Compound & System & Method & Remark & Log10 of the uptake rate on O-covered Mo over that on HfO2 (150 °C) & Log10 of the uptake rate on O-covered Mo over that on HfO2 (250 °C) & Log10 of the uptake rate on O-covered Mo over that on HfO2 (350 °C) \\
\hline
Mo(110), with half a layer of O in threefold hollows (2×1) versus amorphous HfO2 with 6.7 OH per nm² & initial uptake of tetrakis(dimethylamido)hafnium with no inhibitor, precursor pressure of 10 Pa & transition-state theory on rev-vdW-DF2//r2SCAN+rVV10 (no better than guessing on published processes) & this method missed its lab check on sticking probabilities; first steps on ideal surfaces, not a film's selectivity; one patch of a glass that a learned potential made; this approach missed its lab check on selectivity; uptake on O-covered Mo may be too high & 0.0 & 0.0 & 0.2 \\